gas-phase proton-transfer reaction MoF5 + HCOOH → Mo(HCOO)F4 + HF | transition-state theory with Eckart tunneling on r2SCAN-D4//ωB97X-D3(BJ) (remark: the same calculation in ωB97M-V missed its lab check on rates; a lower saddle may exist; overstated, as the saddle lies below the reactants) | log10 k_HPL at 100 °C (k in cm³/molecule/s) -13.6 | log10 k_HPL at 200 °C (k in cm³/molecule/s) -13.8 | log10 k_HPL at 300 °C (k in cm³/molecule/s) -13.9 | log10 k_HPL at 400 °C (k in cm³/molecule/s) -13.9
amorphous In-Ga-Zn oxide (In:Ga:Zn = 1:3:6), O atom (bonded to 1 Ga and 2 Zn; 2.62 Å from the defect) at an O vacancy holding two H (charge +2; as one H on metal and a hydroxyl; the missing O was bonded to 1 Ga and 3 Zn; nearest metals Ga at 1.6 Å, Zn at 2.1 Å, Zn at 2.1 Å, Zn at 2.6 Å and In at 3.4 Å) | HSE06 on r2SCAN geometries (remark: such values missed their lab check; a learned potential made the glass) | C_Q (e²qQ/h) of ¹⁷O -5.00 MHz
cubic Y2O3, Al–N defect pair (Al_Y–N_O), charge +3, C1 symmetry, local vibrational mode: the 3rd highest of 6 | r²SCAN (remark: its lab check passed, but had no case like this) | harmonic frequency 711 1/cm | harmonic vibrational frequency with the defect's ¹⁴N replaced by ¹⁵N 710 1/cm
a-InGaZnO (In:Ga:Zn = 10:1:1), In atom (bonded to 5 O; 2.94 Å from the defect) at an O vacancy (charge +2; the missing O was bonded to 3 In and 1 Zn; nearest metals In at 2.0 Å, Zn at 2.2 Å, In at 2.2 Å, In at 2.9 Å and Zn at 3.1 Å) | LAK on r2SCAN geometries (remark: such values missed their lab check, which had only other elements; a learned potential made the glass; includes a lasting rearrangement of the glass) | ¹¹⁵In nuclear quadrupole coupling constant (C_Q) -195 MHz